{"formula": "Co4HfAl3", "sg": "Im-3m", "xc": "PBE", "cell volume per atom [Å3/atom]": 12.8}
{"formula": "FeSi-type RuGe", "xc": "MACE-MPA-0 (machine-learned potential)", "cell volume per atom [Å3/atom]": 14.6}